* α-cristobalite SiO2(101) with a single-silanol density of 4.9 nm⁻², band of the Si-O stretch of O bonded to Hf and Si (mixed with the Hf-O stretch of O bonded to Hf and Si; one mode per cell) at the reacting site before the step O-Hf(OMe)3* + H2S → O-Hf(OMe)2(SH)* + MeOH (earlier: Hf(OMe)4 monomer binds at O-H and loses OMe as MeOH), 1.6 nm² cell: r2SCAN+rVV10 average length of the bonds undergoing the stretching vibration 1.603 Å, Cartesian interatomic force constant along the bond 27.4 eV/Å², assigned motion's contribution to the vibrational band 52 %